{"compound": "isolated neutral K–Cr atom pair", "system": "lowest-lying state found, measured from the free-atom dissociation limit", "method": "scalar-relativistic MP2", "remark": "not checked against measurements", "interaction energy at a separation of 0.2 Å [eV]": 8743.7, "interaction energy at a separation of 0.25 Å [eV]": 5499.9, "interaction energy at a separation of 0.3 Å [eV]": 3604.9, "interaction energy at a separation of 0.35 Å [eV]": 2441.8, "interaction energy at a separation of 0.4 Å [eV]": 1700.4, "interaction energy at a separation of 0.45 Å [eV]": 1223.7}
{"compound": "isolated neutral Al–Ta atom pair", "system": "lowest-lying state found, measured from the free-atom dissociation limit", "method": "scalar-relativistic ωB97M-V", "remark": "not checked against measurements; lacks spin-orbit coupling, which matters here", "interaction energy at a separation of 0.9 Å [eV]": 176.5, "interaction energy at a separation of 1 Å [eV]": 115.4, "interaction energy at a separation of 1.1 Å [eV]": 74.62, "interaction energy at a separation of 1.2 Å [eV]": 48.54, "interaction energy at a separation of 1.3 Å [eV]": 31.79, "interaction energy at a separation of 1.4 Å [eV]": 20.94}
{"compound": "an isolated pair of neutral Mn and Br atoms", "system": "lowest electronic state found, relative to the separate atoms", "method": "scalar-relativistic PBE0", "remark": "not checked against measurements", "interaction energy at a separation of 0.25 Å [eV]": 9140.7, "interaction energy at a separation of 0.3 Å [eV]": 5994.8, "interaction energy at a separation of 0.35 Å [eV]": 4095.8, "interaction energy at a separation of 0.4 Å [eV]": 2778.8, "interaction energy at a separation of 0.45 Å [eV]": 1949.5, "interaction energy at a separation of 0.5 Å [eV]": 1415.9}
{"compound": "an isolated pair of neutral In and Sn atoms", "system": "lowest electronic state found, relative to the separate atoms", "method": "scalar-relativistic MP2", "remark": "not checked against measurements", "interaction energy at a separation of 1.6 Å [eV]": 19.93, "interaction energy at a separation of 1.8 Å [eV]": 7.844, "interaction energy at a separation of 2 Å [eV]": 2.418, "interaction energy at a separation of 2.2 Å [eV]": -0.034, "interaction energy at a separation of 2.4 Å [eV]": -1.387}
{"compound": "isolated neutral Mg–Si atom pair", "system": "lowest-lying state found, measured from the free-atom dissociation limit", "method": "scalar-relativistic CCSD(T)", "remark": "not checked against measurements", "interaction energy at a separation of 0.8 Å [eV]": 104.0, "interaction energy at a separation of 0.9 Å [eV]": 67.37, "interaction energy at a separation of 1 Å [eV]": 45.88, "interaction energy at a separation of 1.1 Å [eV]": 32.55, "interaction energy at a separation of 1.2 Å [eV]": 23.76, "interaction energy at a separation of 1.3 Å [eV]": 17.60}
{"compound": "isolated neutral S–Se atom pair", "system": "lowest-lying state found, measured from the free-atom dissociation limit", "method": "scalar-relativistic MP2", "remark": "not checked against measurements", "interaction energy at a separation of 1.5 Å [eV]": 5.446, "interaction energy at a separation of 1.6 Å [eV]": 1.147, "interaction energy at a separation of 1.8 Å [eV]": -2.930, "interaction energy at a separation of 2 Å [eV]": -3.919}
{"compound": "isolated neutral H–Cu atom pair", "system": "lowest-lying state found, measured from the free-atom dissociation limit", "method": "scalar-relativistic CCSD(T)", "remark": "not checked against measurements", "interaction energy at a separation of 0.25 Å [eV]": 398.0, "interaction energy at a separation of 0.3 Å [eV]": 254.7, "interaction energy at a separation of 0.35 Å [eV]": 168.1, "interaction energy at a separation of 0.4 Å [eV]": 114.2, "interaction energy at a separation of 0.45 Å [eV]": 79.57, "interaction energy at a separation of 0.5 Å [eV]": 56.63}
{"compound": "an isolated pair of neutral H and Ca atoms", "system": "lowest electronic state found, relative to the separate atoms", "method": "scalar-relativistic ωB97M-V", "remark": "not checked against measurements", "interaction energy at a separation of 0.05 Å [eV]": 4120.8, "interaction energy at a separation of 0.07 Å [eV]": 2638.7, "interaction energy at a separation of 0.1 Å [eV]": 1580.1, "interaction energy at a separation of 0.125 Å [eV]": 1120.5, "interaction energy at a separation of 0.15 Å [eV]": 837.0, "interaction energy at a separation of 0.2 Å [eV]": 519.7}
{"compound": "an isolated pair of neutral C and Rb atoms", "system": "lowest electronic state found, relative to the separate atoms", "method": "scalar-relativistic ωB97M-V", "remark": "not checked against measurements", "interaction energy at a separation of 1.5 Å [eV]": 4.893, "interaction energy at a separation of 1.6 Å [eV]": 3.184, "interaction energy at a separation of 1.8 Å [eV]": 1.118, "interaction energy at a separation of 2 Å [eV]": -0.473, "interaction energy at a separation of 2.2 Å [eV]": -1.555}
{"compound": "an isolated pair of neutral Al and Y atoms", "system": "lowest electronic state found, relative to the separate atoms", "method": "scalar-relativistic r²SCAN", "remark": "not checked against measurements", "interaction energy at a separation of 1.8 Å [eV]": 4.362, "interaction energy at a separation of 2 Å [eV]": 1.578, "interaction energy at a separation of 2.2 Å [eV]": -0.052, "interaction energy at a separation of 2.4 Å [eV]": -1.059}
{"compound": "isolated neutral F–Si atom pair", "system": "lowest-lying state found, measured from the free-atom dissociation limit", "method": "scalar-relativistic r²SCAN", "remark": "not checked against measurements", "interaction energy at a separation of 0.1 Å [eV]": 9480.8, "interaction energy at a separation of 0.125 Å [eV]": 6659.6, "interaction energy at a separation of 0.15 Å [eV]": 4926.5, "interaction energy at a separation of 0.2 Å [eV]": 2962.7, "interaction energy at a separation of 0.25 Å [eV]": 1894.9, "interaction energy at a separation of 0.3 Å [eV]": 1255.6}
{"compound": "isolated neutral Ca–Pd atom pair", "system": "lowest-lying state found, measured from the free-atom dissociation limit", "method": "scalar-relativistic LDA", "remark": "not checked against measurements", "interaction energy at a separation of 2 Å [eV]": -3.134}
{"compound": "an isolated pair of neutral Si and Ca atoms", "system": "lowest electronic state found, relative to the separate atoms", "method": "scalar-relativistic PBE0", "remark": "not checked against measurements", "interaction energy at a separation of 1 Å [eV]": 80.42, "interaction energy at a separation of 1.1 Å [eV]": 51.89, "interaction energy at a separation of 1.2 Å [eV]": 33.64, "interaction energy at a separation of 1.3 Å [eV]": 22.08, "interaction energy at a separation of 1.4 Å [eV]": 14.72, "interaction energy at a separation of 1.5 Å [eV]": 9.966}
{"compound": "an isolated pair of neutral Ga and Y atoms", "system": "lowest electronic state found, relative to the separate atoms", "method": "scalar-relativistic LDA", "remark": "not checked against measurements", "interaction energy at a separation of 2.2 Å [eV]": -0.707, "interaction energy at a separation of 2.4 Å [eV]": -1.684}
{"compound": "isolated neutral He–As atom pair", "system": "lowest-lying state found, measured from the free-atom dissociation limit", "method": "scalar-relativistic LDA", "remark": "not checked against measurements", "interaction energy at a separation of 1.3 Å [eV]": 3.611, "interaction energy at a separation of 1.4 Å [eV]": 2.645, "interaction energy at a separation of 1.5 Å [eV]": 2.069, "interaction energy at a separation of 1.6 Å [eV]": 1.732, "interaction energy at a separation of 1.8 Å [eV]": 1.423, "interaction energy at a separation of 2 Å [eV]": 0.738}
{"compound": "isolated neutral Ca–Ag atom pair", "system": "lowest-lying state found, measured from the free-atom dissociation limit", "method": "scalar-relativistic r²SCAN", "remark": "not checked against measurements", "interaction energy at a separation of 0.25 Å [eV]": 9756.4, "interaction energy at a separation of 0.3 Å [eV]": 6502.7, "interaction energy at a separation of 0.35 Å [eV]": 4378.7, "interaction energy at a separation of 0.4 Å [eV]": 3063.9, "interaction energy at a separation of 0.45 Å [eV]": 2215.0, "interaction energy at a separation of 0.5 Å [eV]": 1642.2}
{"compound": "isolated neutral Ne–Mg atom pair", "system": "lowest-lying state found, measured from the free-atom dissociation limit", "method": "scalar-relativistic r²SCAN", "remark": "not checked against measurements", "interaction energy at a separation of 0.8 Å [eV]": 90.28, "interaction energy at a separation of 0.9 Å [eV]": 54.59, "interaction energy at a separation of 1 Å [eV]": 32.79, "interaction energy at a separation of 1.1 Å [eV]": 19.86, "interaction energy at a separation of 1.2 Å [eV]": 12.20, "interaction energy at a separation of 1.3 Å [eV]": 7.645}
{"compound": "isolated neutral Co–Mo atom pair", "system": "lowest-lying state found, measured from the free-atom dissociation limit", "method": "scalar-relativistic ωB97M-V", "remark": "not checked against measurements", "interaction energy at a separation of 1.2 Å [eV]": 35.01, "interaction energy at a separation of 1.3 Å [eV]": 20.09, "interaction energy at a separation of 1.4 Å [eV]": 11.40, "interaction energy at a separation of 1.5 Å [eV]": 6.482, "interaction energy at a separation of 1.6 Å [eV]": 3.721, "interaction energy at a separation of 1.8 Å [eV]": 1.376}
{"compound": "an isolated pair of neutral Si and Ru atoms", "system": "lowest electronic state found, relative to the separate atoms", "method": "scalar-relativistic ωB97M-V", "remark": "not checked against measurements", "interaction energy at a separation of 1.8 Å [eV]": -2.552, "interaction energy at a separation of 2 Å [eV]": -3.593}
{"compound": "isolated neutral Mg–Co atom pair", "system": "lowest-lying state found, measured from the free-atom dissociation limit", "method": "scalar-relativistic r²SCAN", "remark": "not checked against measurements; r2SCAN's free Co atom has a configuration that isn't the lowest in CCSD(T)", "interaction energy at a separation of 0.8 Å [eV]": 140.4, "interaction energy at a separation of 0.9 Å [eV]": 85.63, "interaction energy at a separation of 1 Å [eV]": 52.28, "interaction energy at a separation of 1.1 Å [eV]": 32.57, "interaction energy at a separation of 1.2 Å [eV]": 20.92, "interaction energy at a separation of 1.3 Å [eV]": 13.87}
{"compound": "isolated neutral Ga–Pb atom pair", "system": "lowest-lying state found, measured from the free-atom dissociation limit", "method": "scalar-relativistic PBE0", "remark": "not checked against measurements", "interaction energy at a separation of 0.8 Å [eV]": 554.4, "interaction energy at a separation of 0.9 Å [eV]": 343.0, "interaction energy at a separation of 1 Å [eV]": 214.1}
{"compound": "isolated neutral Kr–Cd atom pair", "system": "lowest-lying state found, measured from the free-atom dissociation limit", "method": "scalar-relativistic Hartree-Fock", "remark": "not checked against measurements", "interaction energy at a separation of 0.7 Å [eV]": 870.6, "interaction energy at a separation of 0.8 Å [eV]": 536.4, "interaction energy at a separation of 0.9 Å [eV]": 329.7, "interaction energy at a separation of 1 Å [eV]": 206.7, "interaction energy at a separation of 1.1 Å [eV]": 133.8, "interaction energy at a separation of 1.2 Å [eV]": 89.24}
{"compound": "isolated neutral Co–Bi atom pair", "system": "lowest-lying state found, measured from the free-atom dissociation limit", "method": "scalar-relativistic ωB97M-V", "remark": "not checked against measurements", "interaction energy at a separation of 0.8 Å [eV]": 495.5, "interaction energy at a separation of 0.9 Å [eV]": 307.8}
{"compound": "isolated neutral V–Zr atom pair", "system": "lowest-lying state found, measured from the free-atom dissociation limit", "method": "scalar-relativistic PBE0", "remark": "not checked against measurements", "interaction energy at a separation of 1.2 Å [eV]": 38.28, "interaction energy at a separation of 1.3 Å [eV]": 21.89, "interaction energy at a separation of 1.4 Å [eV]": 11.73, "interaction energy at a separation of 1.5 Å [eV]": 5.540, "interaction energy at a separation of 1.6 Å [eV]": 1.720, "interaction energy at a separation of 1.8 Å [eV]": -1.309}